Simulation summary

At the PBEsol ΔSCF on r²SCAN+rVV10 geometries level, a surface Si atom (bonded to 3 Si, and to Pt of the adsorbate; 0.2 Å below the adsorbate-free surface's top heavy atom) beside intact adsorbed Pt(MeCp)Me3 on bare Si(100), with buckled dimers (p(2×2)) (coverage 0.85 per nm²) (remark: its lab check passed, but had no case like this; partly dissociated, with a bond stretched by over 18%; at best metastable, as a reacted form is lower) shows a Si 2p3/2 binding energy (referenced to the vacuum level of the adsorbate-free surface, calibrated to one measured line) of 104.02 eV and a silicon 2p3/2 core-electron binding energy shift (ΔCEBE) from the same level in the substrate of -0.32 eV.